First-principles data

CCSD(T)//ωB97X-D3(BJ) run on dissociative electron ionisation of an isolated ReF molecule (products: Re, F⁺, 2 e⁻) (remark: not checked against measurements; includes a large, rough spin-orbit shift; a ground state's spin is unsure) finished: minimum energy thermochemically required for the reaction at 0 K = 21.63 eV
r2SCAN on HSE06 geometries run on IGZO [No. 10], Zn_Ga–H_i pair, Ga and Zn ordered in rows, charge +1, spin 1/2, about C1 symmetry, nucleus: H with 1 O at 0.97 Å, part of the defect, 3.55 Å from the atom with the most spin finished: isotropic ¹H HFCC a_iso = -0.12 MHz, ¹H anisotropic hyperfine constant b (A∥ = a + 2b) = 0.91 MHz, spin density integrated over the atom's Voronoi cell = 0.000 electrons
dielectric-dependent r2SCAN hybrid on r2SCAN geometries run on silicon carbide [No. 186], F substituting for C at the Si-core basal-plane 30° Shockley partial, 4H polytype, Burgers vector 1/3⟨1-100⟩, line along ⟨11-20⟩, glide plane (0001), core structure: glide set, with its core atoms paired along the line, one defect per 12.3 Å of line (remark: the same calculation in r2SCAN missed its lab check in Si) finished: defect–dislocation interaction energy at defect charge q = +1, with attraction counted as positive = 1.88 eV
r2SCAN+rVV10 with HSE06 band edges run on monoclinic arsenic triselenide [No. 14], Zn_i center, atoms exchanged with reservoirs of the pure elements (remark: a lower state may be missing; not checked against measurements) finished: energy of defect formation with the Fermi level at the gap centre = 0.34 eV, favoured charge state with the Fermi energy at the middle of the band gap = 2 e
r2SCAN with HSE06 band edges run on ordered Hf0.5Zr0.5O2 [No. 65], As_O center, Wyckoff 4g, CN = 1 (Hf) + 2 (Zr), ⟨d⟩ = 2.10 Å (remark: such peaks were too low in GaN; this method missed its lab check on levels) finished: emission maximum assuming radiative hole capture by a center of charge -1 = 1.88 eV
r²SCAN run on single Cl atom inserted into amorphous Ti35Si22N43, in one cell, at the highest saddle of the easiest endless path, with nearby atoms Ti 2.28, Si 2.48, Ti 2.53, N 2.55, N 2.60, Ti 2.63, Ti 2.68 Å away, without zero-point energy (remark: not checked against measurements; for H in metallic glasses such barriers are mostly above the measured ones; a learned potential made the glass) finished: Ea,perm (per atom, vs. Cl2 gas) = 1.99 eV
HSE06 ΔSCF on r2SCAN+rVV10 geometries run on clean (0001) face of Al2O3 in the alpha phase, surface Al atom (bonded to 3 O, and to C of the adsorbate; 0.6 Å above the adsorbate-free surface's top heavy atom) beside reacted ZnMe2 (split into CH3Zn (on O) and CH3 (on Al)), surface coverage 0.73 nm⁻² (remark: its lab check passed, but had no case like this; its calibration, in a metal, may not carry over; other products may be lower) finished: Al 2p3/2 BE (vs. E_vac of the adsorbate-free surface, one-point calibration to experiment) = 77.23 eV
harmonic transition-state theory on r2SCAN+rVV10//rev-vdW-DF2 run on the reaction SiH2SiH2* → 2 SiH2* on Si-terminated C49-TiSi2(021) (axes a < c < b) (remark: the same calculation in rev-vdW-DF2 missed its lab check on barriers; the saddle has no imaginary mode on a rigid slab; an earlier saddle may be higher) finished: 200 °C forward rate constant, log10(k/s⁻¹) = 4.1, 300 °C forward rate constant, log10(k/s⁻¹) = 5.7, 400 °C forward rate constant, log10(k/s⁻¹) = 6.8, log10 of the backward rate constant in site⁻¹ s⁻¹ at 300 °C and unit coverages = 8.4
binary-encounter-Bethe (BEB) theory on Hartree-Fock orbitals with an ωB97M-V threshold run on gaseous GaBr3(NCMe), name: (acetonitrile)tribromogallium (remark: not checked against measurements) finished: peak electron-impact TICS = 20.3 Å², electron impact energy at maximum σ_ion = 67 eV
PBEsol run on Ni2Al3 [No. 164], random vacancies on the Al sublattice, c = 12.0/100 per lattice site, or 20% relative to Al sites only (remark: the lattice partly rebuilt itself on relaxing; a cell changed shape, which a film might not allow) finished: atomic RMSD from ideal lattice sites = 1.15 Å, largest principal strain against the perfect crystal at equal volume (in any cell, uncertain by up to 2 points) = 11.4 %
r2SCAN+rVV10 run on Si28B6P4O75 model of BPSG with three B and two P for every 14 Si, reaction B-O + H2O → B-OH + H-O of one molecule with one B-O bond, one 1.36 Å bond screened for low product energy, nearest neighbours 3 O for the attacked B and 1 B plus 1 Si for the leaving O, whose bond angle is 149° (remark: the glass is a bond-switching model) finished: ZPVE contribution to the reactant-complex energy (w.r.t. the infinitely separated molecule and glass) = 0.09 eV, ΔZPE‡ relative to the separated gas molecule and glass host = 0.00 eV
ωB97M-V//ωB97X-D3(BJ) run on the gas-phase dissociative ionization e⁻ + AsCl2 → AsCl + Cl⁺ + 2 e⁻ (remark: not checked against measurements) finished: minimum energy thermochemically required for the reaction at 0 K = 16.16 eV